Task: estimate the rev-vdW-DF2 result for the reaction Ti(CH2)(CH3)Cp2* → Ti(CH3)Cp2* + CH2* on Si-terminated TiSi(210) (axes b < c < a).
Answer: Ti-C distance in the transition state (breaking bond) 3.82 Å, magnitude of the transition state's imaginary frequency (rigid slab) 199 cm-1, net Bader charge on the adsorbate in the transition state -0.75 e and zero-point correction to the forward barrier -0.08 eV